With TASK on r2SCAN+rVV10 geometries, we obtain for 2H-WSe2 (P63/mmc) with a substitutional Sb_Se density of 3.2×10²⁰ cm⁻³ (1% of the Se sublattice) (non-SOC calculation, bulk layered phase, ordered array of charge-neutral dopants, undoped lattice constants from r2SCAN+rVV10) (remark: the same calculation in HSE06 missed its lab check) a conductivity effective mass along c for the undoped host with rigid bands at the same hole concentration of 0.917 mₑ and a rigid-band in-plane (⊥ c) optical effective mass of the undoped host at the same hole density of 0.777 mₑ. Calculations on 1.4×10²¹ cm⁻³ Zn-doped InAlP2 (P-4m2 host, Al-site dopant fraction 12.5%) (ordered alloy, periodically repeated neutral dopants, lattice constants fixed at the undoped r2SCAN values, no SOC) with r2SCAN (remark: the same calculation in HSE06 missed its lab check) yield a conductivity effective mass along c for the undoped host with rigid bands at the same hole concentration of 0.723 mₑ and a rigid-band in-plane (⊥ c) optical effective mass of the undoped host at the same hole density of 0.680 mₑ. With TASK on r2SCAN geometries, we obtain for Si3Ge (P-4m2) doped with gallium to 2.5×10²⁰ cm⁻³ (0.694% of the silicon sites) (ordered alloy, neutral dopants (periodic supercell), site neighbored by 2 Si and 2 Ge, pristine r2SCAN lattice, site symmetry mm2, spin-orbit coupling excluded) (remark: the same calculation in HSE06 missed its lab check; another form is close in energy, and other methods may prefer it) a conductivity effective mass along c for the undoped host with rigid bands at the same hole concentration of 0.284 mₑ and a rigid-band in-plane (⊥ c) optical effective mass of the undoped host at the same hole density of 0.287 mₑ. Calculations on 2H-WS2 (P63/mmc) with a substitutional Sb_S density of 7.7×10²⁰ cm⁻³ (2.08% of the S sublattice) (non-SOC calculation, bulk layered phase, ordered array of charge-neutral dopants, undoped lattice constants from r2SCAN+rVV10) with HSE06 on r2SCAN+rVV10 geometries (remark: this method missed its lab check) yield a conductivity effective mass along c for the undoped host with rigid bands at the same hole concentration of 0.889 mₑ and a rigid-band in-plane (⊥ c) optical effective mass of the undoped host at the same hole density of 0.682 mₑ.